Simulation summary

LDA run on VCl₃, 2D sheet, biaxial in-plane strain ε = +1.2% finished: magnetic moment per atom = 0.50 μB per atom
PBE+U run on KCoSbO₄ (No. 148) finished: magnetic moment per atom = 0.43 μB per atom
PBE+D3(BJ) run on V₃S₄Se₂ (No. 164), +1% axial strain in the [112̄0] direction (remark: doubtful) finished: magnetic moment per atom = 0.15 μB per atom
PBEsol run on EuGeN₂ (No. 156), ε_biax = -1% in the (0001) plane finished: magnetic moment per atom = 1.67 μB per atom